Simulation summary

At the r²SCAN level, Y5Zn4In (space group P4/mmm) shows an Y 4d projected DOS at the Fermi level (states/eV per Y atom) of 1.33, a Zn 3d projected DOS at the Fermi level (states/eV per Zn atom) of 0.023, an In 5s projected DOS at the Fermi level (states/eV per In atom) of 0.044 and an In 5p projected DOS at the Fermi level (states/eV per In atom) of 0.26.
At the r2SCAN+rVV10 level, Sr3Pd4Bi2 (space group C2/m) shows a Sr 4d projected DOS at the Fermi level (states/eV per Sr atom) of 0.14, a Pd 4d projected DOS at the Fermi level (states/eV per Pd atom) of 0.14, a Bi 6s projected DOS at the Fermi level (states/eV per Bi atom) of 0.013 and a Bi 6p projected DOS at the Fermi level (states/eV per Bi atom) of 0.27.